Calculated properties

r2SCAN with semicore states gives an O atom (bonded to 3 In and 1 Zn at 1.97 to 2.17 Å) in amorphous In-Ga-Zn oxide (In:Ga:Zn = 3:2:1) (defect-free, quenched sample 8) (remark: such values missed their lab check; a learned potential made the glass; the sign means little, as η is near 1) a NQCC C_Q for ¹⁷O of 2.82 MHz.